Calculated properties

Ir-substituting Zn at the [001] symmetric tilt Σ5 (310) grain boundary in CsCl-type IrAl, Ir substitutional site, 2.1 Å off the boundary plane, 1 solute/0.85 nm² by r2SCAN (remark: not checked against measurements) -> segregation energy relative to a substitutional site in bulk IrAl (negative = favorable segregation) -0.23 eV